r2SCAN gives rhombohedral Sr2CuSi [R3m] an a of 4.214 angstrom and a c of 24.66 angstrom. r2SCAN+rVV10 gives the (110) surface of TiIrO4 [I41md] (9.3 Å film) an electron affinity χ of 6.60 eV. AM05 predicts that a free-standing 2D crystal of orthorhombic ZrF4 [Ccce] (layer count 2) has an electron effective mass of 2.09 m₀. r2SCAN gives orthorhombic ordered BaLaSb0.25As0.75 [Amm2] a DOS within ~0.4 eV of EF of 0.898 states/eV per atom, a modulus of rigidity (Hill average) of 17.42 GPa, a modulus of elasticity (Hill average) of 45.23 GPa, an enthalpy of mixing ΔH_mix from the I4/mmm end members BaLaSb and BaLaAs of 7.437 meV/atom, a polycrystalline Poisson's ratio ν (Hill average) of 0.298 and an aggregate compressional wave velocity VP of 3.245 km/s. r2SCAN gives the (11-20) trigonal LiMnIrO6 surface [P312] (10.0 Å slab) a max. atomic spin moment ms of 2.594 μ_B. HSE06 gives the (100) tetragonal Zr2N2O surface [I4/mmm] (10.0 Å slab) a computed energy band gap of 3.13 eV. PBEsol predicts that triclinic ordered Al0.5Ga1.5SSe2 [P1] (remark: doubtful: it relaxed to a cell whose proportions differ from the given one's by over 8%) has an electron effective mass of 0.17 m₀. HSE06 predicts that lithium incorporated on the magnesium sublattice in tetragonal Mg2Rh [I4/mcm] (1/16 substitution) has a DOS within ~0.4 eV of EF of 0.274 states/eV per atom. SevenNet-l3i5 (machine-learned potential) gives tetragonal SrCuNiP2 [I-4m2] a lowest zone-centre optic mode frequency (negative when imaginary) of 92.67 cm-1. PET-OMat-S (machine-learned potential) predicts that a neutral manganese-on-gallium antisite in tetragonal MnPd3Ga2 [P4/mmm] (relative to the pure elements, supercell of 24 atoms) (remark: doubtful: it relaxed to a cell whose proportions differ from the given one's by over 8%) has a defect formation enthalpy ΔHf of 0.46 eV. SOGGA predicts that tin incorporated on the indium sublattice (site 5 of 6) in triclinic In6PAs2Sb3 [P1] (1/12 substitution) has a computed ε(lowest unoccupied) − ε(highest occupied) of 0.000 eV. SevenNet-l3i5+D3(BJ) (machine-learned potential) predicts that Sb2Te5 [C2/m] has a modulus of rigidity (Hill average) of 10.25 GPa, a modulus of elasticity (Hill average) of 27.43 GPa and a polycrystalline Poisson's ratio ν (Hill average) of 0.338. PBEsol predicts that a (100) slab of BaRuZnP (thickness: approx. 8 Å, indexing: ordered cell, substitution: Fe for outermost Ru) has a magnetic moment per atom of 0.13 μB/atom. PBEsol predicts that the (110) cubic MgRhPdZn surface [F-43m] (4.3 Å slab) has a surface energy σ of 1.57 J/m2. rev-vdW-DF2 gives a free-standing 2D crystal of 2H-WTe2 (1-layer slab) a hole effective mass (harmonic mean over directions) of 0.423 m₀. LDA predicts that germanium incorporated on the iridium sublattice (site 1 of 2) in orthorhombic TaIr [Pmma] (1/12 substitution) has a DOS within ~0.4 eV of EF of 0.731 states/eV per atom. r2SCAN predicts that a free-standing 2D crystal of trigonal CoS2O6F2 [P-3] (layer count 2) has an electron affinity χ of 4.63 eV. r2SCAN+D3(BJ)-ATM predicts that the (100) surface of Rh2AgGa2 [P4/mbm] (3.5 Å film) has a DOS within ~0.2 eV of EF of 0.423 states/eV per atom. HSE12 gives orthorhombic Co6ZnCd2Si3 [Cmmm] a volume of 11.8 Å³ per atom. r2SCAN gives orthorhombic Ba2Ag3PdZn4 [C222] a crystallographic density Dx of 7.093 g/cm^3, an average nearest-neighbor distance of 2.784 angstrom, an a of 6.635 angstrom, a b-axis lattice constant of 10.07 angstrom, a c of 6.769 angstrom and an average distance between Ag and its 4 nearest neighbours of 2.673 angstrom. r2SCAN predicts that a neutral strontium vacancy in tetragonal SrMg2Rh2 [P4/mbm] (relative to the pure elements, supercell of 30 atoms) has a defect formation enthalpy ΔHf of 1.07 eV. OFR2 gives the (110) surface of Ag2Cu3Al8 [Cmmm] (20.5 Å film) (remark: doubtful: it includes the strain energy of another functional's geometry) a surface energy σ of 1.10 J/m2. rev-vdW-DF2 gives mercury incorporated on the gold sublattice (next to 2 Au and 4 Pt) in orthorhombic Ba2Pt5Au5 [Pmmm] (20% Hg substitution) a DOS within ~0.4 eV of EF of 0.456 states/eV per atom. r2SCAN gives the (010) surface of La3PSe2 [C2/m] (6.4 Å film) a DOS within ~0.2 eV of EF of 0.387 states/eV per atom. r2SCAN gives the (001) tetragonal CdSe surface [P42/mnm] (4.3 Å slab) an electron affinity χ of 3.53 eV. In experiments on CdSe (P63mc), the electron affinity is 4.95 eV (approximate value). r2SCAN+D3(BJ) predicts that bromine incorporated on the selenium sublattice (next to 6 Bi) in triclinic Bi5SbSe2Te7 [P1] (1/4 substitution) (remark: doubtful) has a substitutional energy of 0.01 eV. PBEsol gives monoclinic Ga5AlP4As2 [Cm] an aggregate compressional wave velocity VP of 5.804 km/s, a transverse sound velocity vt of the polycrystalline aggregate of 3.362 km/s and an elastic Debye temperature θD of 402.9 K. BEEF-vdW gives a neutral magnesium vacancy (site 3 of 3) in monoclinic CaMg5Se6 [C2/m] (36 atoms/cell) (remark: doubtful: the moment doesn't fit the electron count, so bands are partly filled on this k-mesh) a M_tot per cell of 0.721 μ_B and a max. atomic spin moment ms of 0.068 μ_B. TM predicts that tetragonal Hf4TiN4 [I4/m] (remark: doubtful: it includes the strain energy of another functional's geometry) has a formation energy from the elements of -1.70 eV/atom. r2SCAN+rVV10 gives the (010) surface of AgNi2GaF8 [Cmmm] (10.1 Å film) (remark: doubtful: it includes the strain energy of another functional's geometry) a surface energy σ of 0.56 J/m2. HSE06 predicts that tetragonal LaRhNiGa2 [P4/nmm] (remark: doubtful: it includes the strain energy of another functional's geometry) has a formation energy from the elements of -0.82 eV/atom. OFR2 gives trigonal ordered In0.75Al0.25As0.875Sb0.125 [P3m1] a computed ε(lowest unoccupied) − ε(highest occupied) of 0.000 eV.